Computed values

Compound & System & Method & Remark & log₁₀ of the net reaction rate per surface site (s⁻¹) at 150 °C, side reactions ignored & log₁₀ of the net reaction rate per surface site (s⁻¹) at 250 °C, side reactions ignored & log₁₀ of the net reaction rate per surface site (s⁻¹) at 350 °C, side reactions ignored \\
\hline
F-terminated amorphous HfO$_2$ (6.7 F nm⁻²) & reaction [C6H6N]H* + Ru(EtCp)2 → [C6H6N]Ru(EtCp)* + EtCpH (Ru(EtCp)2 = bis(ethylcyclopentadienyl)ruthenium) at a full inhibitor layer of aniline (bound by aniline → aniline*; 3.3 per nm²), less one molecule per cell,, 1.19 nm² slab cell, gas phase at 10 Pa & transition-state theory on ωB97M-V//r2SCAN+rVV10 & not checked against measurements; an unconfirmed saddle; one patch of a glass that a learned potential made; other bonds change too; the slab has a lower form; with estimated vibrations & -29.9 & -24.3 & -20.6 \\